- Ruddlesden-Popper Ba2SnO4 (I4/mmm), +1.5% biaxial strain in the (001) plane: PET-OMat-S (machine-learned potential) lowest zone-centre optic mode frequency (negative when imaginary) 102.6 cm-1
- Na3Ag3O2I2 (P-4m2), biaxial ε∥ = +1%, (001) plane: PBEsol (remark: doubtful) directionally averaged hole effective mass (harmonic mean) 1.247 m_e